First-principles data

HSE06 on r2SCAN geometries run on amorphous In-Ga-Zn-O (In:Ga:Zn = 10:1:1), O atom (bonded to 3 In and 1 Zn; 2.88 Å from the defect) at an O vacancy holding one H (charge -1; as H on metal; the missing O was bonded to 3 In; nearest metals Ga at 1.6 Å, In at 2.1 Å, In at 2.1 Å, In at 2.2 Å and In at 3.9 Å) (remark: such values missed their lab check; a learned potential made the glass; it may ionize in a larger cell; metals trap two of the electrons, and in HSE06 such forms are almost never as stable as charge +1) finished: ¹⁷O C_Q = 2.89 MHz
scalar-relativistic Hartree-Fock run on Y–Ru pair (neutral atoms, isolated), head-on impact, CM-frame energies, lowest electronic state obtained (remark: not checked against measurements) finished: minimum approach distance at an energy of 3 eV = 1.827 Å, minimum approach distance at an energy of 10 eV = 1.581 Å, minimum approach distance at an energy of 30 eV = 1.369 Å, minimum approach distance at an energy of 100 eV = 1.126 Å, minimum approach distance at an energy of 300 eV = 0.907 Å, minimum approach distance at an energy of 1000 eV = 0.667 Å
optB88-vdW//r2SCAN+rVV10 run on amorphous HfO2 with 6.7×10¹⁴ OH/cm², inhibitor layer of bis(dimethylamino)dimethylsilane (bound by SiMe2(NMe2)2 + H* → SiC4H12N* + C2H7N), 1.19 nm² surface unit cell (remark: r2SCAN+rVV10 missed its lab check on layers' densities and losses; one patch of a glass that a learned potential made; sensitive to the site) finished: mean reaction energy of the molecules added between 0 and 0.8 per nm² = -1.40 eV
ωB97X-D3(BJ) run on transition state of the gas-phase ligand exchange Pt(CH3)2(cod) + AlH3 → PtH(CH3)(cod) + AlH2(CH3), singlet path, step 1 of 2; cod: 1,5-cyclooctadiene finished: Al–C distance (bond formed in the reaction) = 2.33 Å, Mayer bond order of the Al–C bond formed in the reaction = 0.37
HSE06 on r2SCAN geometries run on amorphous In-Ga-Zn-O (In:Ga:Zn = 2:3:1), O atom (bonded to 1 In and 2 Ga; 2.75 Å from the defect) at an O vacancy holding two H (charge 0; as two H on metals; the missing O was bonded to 2 In, 1 Ga and 1 Zn; nearest metals In at 1.8 Å, Ga at 2.1 Å, Zn at 2.4 Å, In at 2.4 Å and In at 3.4 Å) (remark: such values missed their lab check; a learned potential made the glass) finished: ¹⁷O C_Q = 5.09 MHz
PBEsol ΔSCF on r2SCAN+rVV10 geometries run on a-InGaZnO4 with OH coverage of 6.9 nm⁻², N atom (in C8H25N4Sn; bonded to H, 2 C and Sn; donating an H bond to O) of reacted Sn(NMe2)4 (turned into C8H25N4Sn (with H from the slab, on Ga and O)), surface concentration Γ = 0.86 nm⁻² (remark: not checked against measurements; one small patch, and a learned potential made the glass; the surface is metastable, as it has a lower form; other products may be lower) finished: N 1s core-electron binding energy shift (ΔCEBE) relative to N attached to 2 C and one Sn in gaseous Sn(N(CH3)2)4 = 1.19 eV
r2SCAN+rVV10 run on β-Si3N4(0001) with mixed NH2 (6.0 per nm²) and NH (6.0 per nm²) termination, reaction N-SiCl3* + H → N-SiCl2* + HCl (ligand's removal by a hydrogen atom; following N-H* + SiCl4 → N-SiCl3* + HCl; the grafted Si is bonded to one NH of the surface), surface cell area 1.50 nm² finished: ZPE shift of the forward reaction barrier, from the adsorbed state = 0.03 eV, zero-point vibrational energy (ZPVE) correction to the TS energy, relative to the separated reactants = 0.06 eV, zero-point energy correction to the adsorption energy before reaction = 0.04 eV, ZPE correction to the reaction energy, separated reactants → separated products = 0.12 eV
PBEsol at r2SCAN's lattice run on alpha-quartz SiO2, (C_O + S_O) complex, charge 0, C1 symmetry, atom: the defect's C, with 1 S and 2 Si as neighbours finished: highest local vibrational mode (LVM) frequency with only this atom allowed to move = 979 1/cm
r²SCAN run on amorphous In-Ga-O with In:Ga = 1:2, In atom (bonded to 4 O and 1 H; to 5 O without the defect; 1.98 Å from the defect) at an O vacancy holding one H (charge +1; as H on metal; the missing O was bonded to 4 In; nearest metals In at 2.1 Å, In at 2.2 Å, In at 2.3 Å, Ga at 3.3 Å and In at 3.6 Å) (remark: not checked against measurements; a learned potential made the glass; without the cell's charged background, about 0.2 eV higher per unit of positive charge; with the core hole its sign may differ) finished: initial-state ΔBE(In 1s) vs. the In mean in the defect-free film = 0.53 eV, initial-state In 1s core-level shift (CLS) from the same atom's binding energy in the pristine structure = 0.16 eV
r2SCAN-D4/SMD//B3LYP-D4 run on hydrolysis of the Ge-Ge bond in Ge(GeH3)(OH)2-GeH3 (a cluster model of germanium) in aqueous solution, competing direct path, no adduct formed, not the lowest path found, 3 extra explicit waters, pure water (remark: this method missed its lab check; ωB97M-V's barriers for Ge and SiGe are far above those from measured etch rates) finished: Gibbs free energy barrier at 25 °C (largest rise from the reactants or any preceding minimum) = 125.0 kJ/mol
PBE0-D3(BJ) run on gas-phase reaction ZrCp(OtBu)3 → ZrCp(OH)(OtBu)2 + Me2C=CH2 finished: size of the imaginary frequency along the reaction coordinate at the transition state = 1484 1/cm, TS C-H bond distance (cleaving bond) = 1.249 Å, TS O-C bond distance (cleaving bond) = 2.169 Å, r‡(O···H), forming = 1.425 Å
r2SCAN-D4//ωB97X-D3(BJ) run on O⁻ + H channel of DEA to gaseous OH (remark: not checked against measurements) finished: thermochemical threshold Eth(0 K) = 2.94 eV